Calculated properties

[HSE] Rb2Hg3Sn2S8 (P-1) (remark: doubtful: it relaxed to a cell whose proportions differ from the given one's by over 8%): calculated band gap E_g = 2.75 eV [experimental value: Rb2Hg3Sn2S8 (monoclinic): band gap = 2.4 eV]
[GGA-PBEsol] Ca4IrO6 (R-3c), Ga replacing Ir (GaIr), 1 in 4: energy of substitution = -2.54 eV
[mBEEF] RbSn2Cl5 (I4/mcm), Ga replacing Sn (GaSn), 25% Ga: calculated widest gap in the density of states around E_F = 1.668 eV, calculated energy gap between occupied and unoccupied states = 1.286 eV
[GGA-PBEsol] MnZnSnO4 (Imma), Sb replacing Sn (SbSn), 1 in 4: lattice constant a = 5.984 Å, lattice parameter b = 6.332 Å, c = 8.881 Å, doped-site bond distance d_avg, averaged over the 6 nearest neighbours = 2.256 Å, change in cell volume per atom = 0.729 %
[HSE] ZrAgAl (P6_3/mmc), (11-20) facet, 9.1 Å film: DOS near E_F (about ±0.2 eV) = 0.770 states/eV per atom
[GGA-PBEsol] RuFeRhGa (F-43m), (110) facet, 6.3 Å film: work function Φ = 4.85 eV
[GGA-PBEsol] Hf3VC2As2 (P3m1), neutral Hf vacancy (site 1 of 3), 32-atom cell: DOS near E_F (about ±0.4 eV) = 0.472 states/eV per atom
[HISS] Ni5Al (P-62m), (10-10) surface, 7.4 Å film: DOS near E_F (about ±0.2 eV) = 0.208 states/eV per atom, DOS spin polarization near E_F = 19.14 %, largest local magnetic moment (spin contribution) = 0.946 μ_B
[HSE] PtNi5 (P-3m1): magnetic moment per atom = 0.76 μ_B/atom
[HSE] InGaB2As4 (P1), (010) surface, 5.5 Å film: calculated direct band gap = 0.478 eV
[r²SCAN] YPd2Si (P63/mmc), neutral Si vacancy, 32-atom cell: DOS near E_F (about ±0.4 eV) = 0.508 states/eV per atom
[GGA-PBEsol] Sc6Cu5Zn (Cmmm), W replacing Sc (WSc) (next to 7 Cu, 6 Sc and 1 Zn), 1 in 18: DOS near E_F (about ±0.4 eV) = 0.891 states/eV per atom